First-principles data

GeRbS₂ (space group Pnma) / r²SCAN / formation energy from the elements -0.9 eV atom⁻¹
Ca3IrZn2 (space group Pnma) / r²SCAN / formation energy from the elements -0.4 eV atom⁻¹
mercury sulfide HgS₂ (space group Pa3̄) / HSE / formation energy from the elements 0.0 eV atom⁻¹
cobalt titanium sulfide CoTi₁₅S₃₂ (space group R3m) / r²SCAN / formation energy from the elements -1.4 eV atom⁻¹
LaOPZn (space group P4/nmm) / r²SCAN+rVV10 / formation energy from the elements -2.1 eV atom⁻¹
strontium copper aluminum carbide Sr₈Cu₄Al₂₈C (space group Pmm2), spin-unpolarized / r²SCAN / formation energy from the elements -0.2 eV atom⁻¹
mercury thallium telluride HgTl₂Te (space group R3̄m) / r²SCAN+rVV10 / formation energy from the elements -0.2 eV atom⁻¹
BeN₄Si₂Zn (space group P2₁) / HSE / formation energy from the elements -1.1 eV atom⁻¹
Gd3AlO (space group Pm-3m) / r²SCAN+rVV10 / formation energy from the elements -1.5 eV atom⁻¹
PtO (space group P42/mmc) / r²SCAN / formation energy from the elements -0.4 eV atom⁻¹ [observed: formation enthalpy -71.2 kJ/mol (298 K)]
Cu2HgSe3 (space group Cc) / r²SCAN+rVV10 / formation energy from the elements -0.2 eV atom⁻¹
FeGe₈Sn₃Te₁₂ (space group P1) / r²SCAN+rVV10 / formation energy from the elements -0.1 eV atom⁻¹
CuCdAlTe3 (space group Cm) / HSE06+D3 / formation energy from the elements -0.4 eV atom⁻¹
cadmium zinc sulfide CdZnS₂ (space group I4̄2d) / r²SCAN / formation energy from the elements -0.9 eV atom⁻¹
barium gallium nitride BaGaN (space group Cmcm) / r²SCANh / formation energy from the elements -0.6 eV atom⁻¹
Rh₂AgZn₃ intermetallic (space group Cmmm) / r²SCAN+rVV10 / formation energy from the elements -0.4 eV atom⁻¹